Computed values

ordered In₀.₅Al₀.₅P₀.₅Sb₀.₅ in P3m1, point defect Sb_P[0], 36-atom supercell, referenced to the pure elements; DFT-r2SCAN; ΔE_f: 0.2 eV
MgSc₂GeO₆ in R3, point defect Oᵢ[0], 40-atom supercell, referenced to the pure elements; MS2 (remark: doubtful: it includes the strain energy of another functional's geometry); ΔE_f: 1.8 eV
ordered TiSi₀.₅Ge₁.₅ in C222, point defect Ge_Si[0], 36-atom supercell, referenced to the pure elements; PET-MAD-S 1.6 (machine-learned potential); ΔE_f: 0.1 eV
BeCu₂Cl₄ in I4̄2m, point defect Cuᵢ[0], 35-atom supercell, referenced to the pure elements; MACE-MPA-0 (machine-learned potential); ΔE_f: 1.7 eV
ZrPt₅Zn₄ in P4/mmm, point defect V_Zn[0] (site 1 of 2), 40-atom supercell, referenced to the pure elements; PET-OMat-S (machine-learned potential); ΔE_f: 1.5 eV
ordered AlP₀.₄Sb₀.₆ in Imm2, point defect Sb_Al[0] (next to 1 P and 3 Sb), 30-atom supercell, referenced to the pure elements; SevenNet-0 (machine-learned potential); ΔE_f: 1.1 eV
Ba₂TiNbO₆ in P4/mmm, point defect Oᵢ[0], 30-atom supercell, referenced to the pure elements; SCAN (remark: doubtful: it includes the strain energy of another functional's geometry); ΔE_f: -0.7 eV
Sc7As2Te2 in Imm2, neutral As vacancy, 33-atom cell, from the pure elements; PET-OMAD-S (machine-learned potential); ΔE_f: 3.8 eV
Zr₆NbMoC₈ in C2/m, point defect Nb_Zr[0] (site 3 of 3), 48-atom supercell, referenced to the pure elements; PET-MAD-S 1.6 (machine-learned potential); ΔE_f: 0.6 eV
CrAu₃ in I4/mmm, point defect Nᵢ[0], Au-rich case, periodic cell with 32 atoms; DFT-r2SCAN (remark: doubtful); ΔE_f: 2.3 eV
ordered Cd₀.₃₇₅Hg₀.₆₂₅Te in Cm, point defect V_Te[0] (site 5 of 8), 32-atom supercell, referenced to the pure elements; DFT-PBEsol; ΔE_f: 1.9 eV
Hf₃Nb₃TiC₇ in Cm, point defect Nb_Hf[0] (site 3 of 3), 42-atom supercell, referenced to the pure elements; optB86b-vdW (remark: doubtful: it includes the strain energy of another functional's geometry); ΔE_f: 1.0 eV
Ta5Nb3C2N2 in P3m1, neutral Nb vacancy (site 2 of 3), 48-atom cell, from the pure elements; DFT-r2SCAN; ΔE_f: 3.1 eV
AgZn₄In in F4̄3m, point defect In_Zn[0], 24-atom supercell, referenced to the pure elements; DFT-PBEsol (remark: doubtful); ΔE_f: 0.8 eV
CsGaBr₄ in Pnma, point defect V_Ga[0], 24-atom supercell, referenced to the pure elements; DFT-HSE06 (remark: doubtful: it includes the strain energy of another functional's geometry); ΔE_f: 5.3 eV
Ca₃Au₈Si₃ in P1̄, point defect Si_Au[0] (site 4 of 4), 28-atom supercell, referenced to the pure elements; PET-OMat-S (machine-learned potential); ΔE_f: 0.7 eV
Mg₂Au₃Ag₄ in C2/m, point defect Au_Mg[0], 36-atom supercell, referenced to the pure elements; r2SCAN+SOC (remark: doubtful: it includes the strain energy of another functional's geometry); ΔE_f: 0.9 eV
Au₂Ag in I4₁/amd, point defect Agᵢ[0], Ag-rich case, periodic cell with 24 atoms; DFT-PBEsol; ΔE_f: 4.4 eV
CuSbSe in Pnma, point defect V_Sb[0], 24-atom supercell, referenced to the pure elements; DFT (LDA) (remark: doubtful: it includes the strain energy of another functional's geometry); ΔE_f: 1.4 eV
Ti2TaRh3 in P4/mmm, neutral Ti-on-Rh antisite (next to 4 Rh and 8 Ti), 24-atom cell, from the pure elements; SevenNet-0 (machine-learned potential); ΔE_f: 1.0 eV
Sc₅CSe₄ in I4/m, point defect Scᵢ[0], 30-atom supercell, referenced to the pure elements; PET-MAD-S 1.6 (machine-learned potential); ΔE_f: 3.8 eV
Sr₃TiCr₂O₉ in P3m1, point defect V_Sr[0] (site 1 of 2), 45-atom supercell, referenced to the pure elements; DFT-r2SCAN (remark: doubtful: it includes the strain energy of another functional's geometry); ΔE_f: 8.1 eV
Sn4S7Te in Pm, neutral Sn vacancy (site 4 of 4), 24-atom cell, from the pure elements; HSE06+D3(BJ) (remark: doubtful: it includes the strain energy of another functional's geometry); ΔE_f: 3.8 eV
Ta₈Zn in I4/mmm, point defect V_Ta[0] (next to 12 Ta and 2 Zn), Zn-rich case, periodic cell with 27 atoms; DFT-PBEsol; ΔE_f: 3.1 eV
Ga₃AlNAs₃ in Pmm2, point defect Oᵢ[0], 32-atom supercell, referenced to the pure elements; mBEEF (remark: doubtful: it includes the strain energy of another functional's geometry); ΔE_f: -2.3 eV
ordered Sn₀.₆Ge₀.₃Si₀.₁ in Cm, point defect V_Sn[0] (site 3 of 6), 30-atom supercell, referenced to the pure elements; DFT-HSE06 (remark: doubtful: it includes the strain energy of another functional's geometry); ΔE_f: 1.8 eV
Ga₆PAs₂Sb₃ in Cm, point defect Sbᵢ[0], 36-atom supercell, referenced to the pure elements; optB88-vdW (remark: doubtful: it includes the strain energy of another functional's geometry); ΔE_f: 4.1 eV
NbNiSi₂ in P4/nmm, point defect V_Si[0] (4-fold site), 32-atom supercell, referenced to the pure elements; DFT-r2SCAN (remark: doubtful); ΔE_f: 3.2 eV
Ti₂Ni₂Sn in P4₂/mnm, point defect V_Sn[0], 40-atom supercell, referenced to the pure elements; PET-OMAD-S (machine-learned potential); ΔE_f: 3.3 eV
LuPdAs in P31m, point defect Hᵢ[0], 27-atom supercell, referenced to the pure elements; DFT-PBEsol; ΔE_f: 0.7 eV
Lu4Ru7Ge6 in Im-3m, neutral Lu vacancy, 34-atom cell, from the pure elements; DFT-HSE06 (remark: doubtful: it includes the strain energy of another functional's geometry); ΔE_f: 5.3 eV
Pd₂Ni₁₂Ge₇ in P6̄, point defect V_Pd[0] (site 1 of 2), 42-atom supercell, referenced to the pure elements; DFT-HSE06 (remark: doubtful: it includes the strain energy of another functional's geometry); ΔE_f: 1.6 eV